First-principles data

With r2SCAN+D3(BJ)-ATM, we obtain for a neutral boron vacancy defect (Vac(B)) (site 5 of 5) in Ga2B5P6Sb (R3m) (pure-element reservoirs, 42-atom supercell) (remark: doubtful: a label or description may not fit the structure that was computed) a ΔEf of 1.33 eV. Calculations on a neutral yttrium vacancy defect (Vac(Y)) in YHfGe (P4/nmm) (pure-element reservoirs, 24-atom supercell) with r2SCAN+SOC (remark: doubtful: it includes the strain energy of another functional's geometry) yield a ΔEf of 3.75 eV. With r²SCAN, we obtain for a neutral zirconium vacancy defect (Vac(Zr)) (site 1 of 2) in Zr3NbC4 (Cmmm) (pure-element reservoirs, 32-atom supercell) a ΔEf of 7.65 eV. Calculations on a neutral gold vacancy defect (Va(Au)) in V2AuS4 (Imm2) (pure-element reservoirs, 35-atom supercell) with MACE-MPA-0 (machine-learned potential) yield a ΔEf of -0.03 eV. Calculations on a neutral cadmium antisite on the potassium site (Cd(K)) (8-fold site) in tetrapotassium cadmium hexachloride (K4CdCl6) (R-3c) (pure-element reservoirs, 44-atom supercell) with GGA-PBEsol yield a ΔEf of 3.74 eV. With GGA-PBEsol, we obtain for neutral copper at an interstitial site (Cu(i)) in Cd3Hg3S2Te4 (Pm) (pure-element reservoirs, 24-atom supercell) a ΔEf of 1.04 eV. With r2SCAN+rVV10, we obtain for a neutral tellurium vacancy defect (Va(Te)) (next to 1 Cr, 1 Sn and 2 V) in V3CrSnTe8 (R3m) (pure-element reservoirs, 26-atom supercell) (remark: doubtful: it includes the strain energy of another functional's geometry) a ΔEf of 1.72 eV. Calculations on a neutral vanadium vacancy defect (Va(V)) (next to 4 Ta and 4 V) in TaV2Ru (F-43m) (pure-element reservoirs, 32-atom supercell) with GGA-PBEsol yield a ΔEf of 1.99 eV.